Simulation summary

Formula, System, Functional, Remark, Reaction energy (each species adsorbed separately) [eV]
surface reaction NH₃* → NH₂* + H* over Ru(0001) in the presence of 2.5 adsorbed acac groups per nm², "1.59 nm² cell, acac: acetylacetonate", r2SCAN+rVV10//rev-vdW-DF2, not checked against measurements, -0.04